Simulation summary

Ca8In [I4/mmm]; r2SCAN; volume-normalised absorption cross-section of a small spherical particle in water over 400–700 nm: 56 μm²/μm³; volume-normalised absorption cross-section of a small spherical particle in water over 700–1350 nm: 5.9 μm²/μm³
Pt3CuB [C2/m]; r2SCAN; volume-normalised absorption cross-section of a small spherical particle in water over 400–700 nm: 21 μm²/μm³; volume-normalised absorption cross-section of a small spherical particle in water over 700–1350 nm: 4.3 μm²/μm³
ordered Hf0.8Zr0.2Rh [P4/mmm]; r2SCAN; volume-normalised absorption cross-section of a small spherical particle in water over 400–700 nm: 20 μm²/μm³; volume-normalised absorption cross-section of a small spherical particle in water over 700–1350 nm: 6.5 μm²/μm³
ScZr2AlN [P4/mmm]; r2SCAN; volume-normalised absorption cross-section of a small spherical particle in water over 400–700 nm: 11 μm²/μm³; volume-normalised absorption cross-section of a small spherical particle in water over 700–1350 nm: 6.2 μm²/μm³
YTaPd6 [P4/mmm]; r2SCAN; volume-normalised absorption cross-section of a small spherical particle in water over 400–700 nm: 8.5 μm²/μm³; volume-normalised absorption cross-section of a small spherical particle in water over 700–1350 nm: 2.1 μm²/μm³
Ba2Sc2Sn2O [I4/mmm]; r2SCAN; volume-normalised absorption cross-section of a small spherical particle in water over 400–700 nm: 15 μm²/μm³; volume-normalised absorption cross-section of a small spherical particle in water over 700–1350 nm: 5.5 μm²/μm³
Li4P3 [Pnma]; r2SCAN; volume-normalised absorption cross-section of a small spherical particle in water over 400–700 nm: 8.5 μm²/μm³; volume-normalised absorption cross-section of a small spherical particle in water over 700–1350 nm: 11 μm²/μm³
Ba2CuAg [Pmc21]; r2SCAN; volume-normalised absorption cross-section of a small spherical particle in water over 400–700 nm: 33 μm²/μm³; volume-normalised absorption cross-section of a small spherical particle in water over 700–1350 nm: 6.9 μm²/μm³
Sc4CuZn2Al [R-3m]; r2SCAN; volume-normalised absorption cross-section of a small spherical particle in water over 400–700 nm: 17 μm²/μm³; volume-normalised absorption cross-section of a small spherical particle in water over 700–1350 nm: 7.1 μm²/μm³
Pt7Ag4 [C2/m]; r2SCAN; volume-normalised absorption cross-section of a small spherical particle in water over 400–700 nm: 16 μm²/μm³; volume-normalised absorption cross-section of a small spherical particle in water over 700–1350 nm: 2.7 μm²/μm³
TbPd2Si [Pnma]; r2SCAN; volume-normalised absorption cross-section of a small spherical particle in water over 400–700 nm: 17 μm²/μm³; volume-normalised absorption cross-section of a small spherical particle in water over 700–1350 nm: 4.9 μm²/μm³
HfFe4B2 [P42/mnm]; r2SCAN; volume-normalised absorption cross-section of a small spherical particle in water over 400–700 nm: 15 μm²/μm³; volume-normalised absorption cross-section of a small spherical particle in water over 700–1350 nm: 4.6 μm²/μm³